When a surface Ru atom (bonded to O and 9 Ru, and to N of the adsorbate; 1.0 Å below the adsorbate-free surface's top heavy atom; one of 2 alike) beside intact adsorbed Mo(NtBu)2(NMe2)2 on (2×2)-O/Ru(0001) (0.25 ML, hcp hollow) (at a coverage of 0.57/nm²) is calculated with RPBE ΔSCF on r²SCAN+rVV10 geometries (remark: its lab check passed, but had no case like this), the Ru 3d5/2 core-level binding energy relative to E_F (calibrated against one experimental peak) is 280.12 eV and the Ru 3d5/2 core-level shift with respect to the substrate line is 0.12 eV.